First-principles data

Crystal & System & Functional & Remark & net Rh GPC at 400 °C [atoms/nm²] \\
\hline
thermal ALD of Rh on Rh(111) from Rh(CH2CHCHCH2)Cp, then HCHO & doses: 10 Pa for 2 s then 100 Pa for 10 s, with 5 s purges & a mean-field microkinetic model on r2SCAN+rVV10//rev-vdW-DF2 (worse than guessing on published processes) & this model missed its lab check; the precursor already loosens a ligand as it lands; the model has no sink for the precursor's carbon, so any that stays limits growth; the slab's lower magnetic state isn't used; self-limited growth, with solid C favoured & 0.30 \\